| compound | space group | case | theory | remark | result |
|---|---|---|---|---|---|
| TiSnGe2O8 | Cmmm | neutral Ge vacancy, 24-atom cell, from the pure elements | MACE-MPA-0 (machine-learned potential) | doubtful | formation energy 10.4 eV |
| ordered AlSb0.5P0.5 | P-4m2 | - | GGA-PBE | - | hole mass (harmonic mean over directions) 0.242 m_e |
| CdCsI2Br | P4/mmm | - | DFT-LDA | doubtful: the cell and its end members may not have kept one structure | energy of mixing from CsCdBr3 and CsCdI3 in the Pm-3m structure 6.256 meV/atom |
| CaSrPBr | P4/mmm | (110)-oriented surface, film 6.1 angstroms in thickness | GGA-PBE | - | ionization energy 3.6 eV |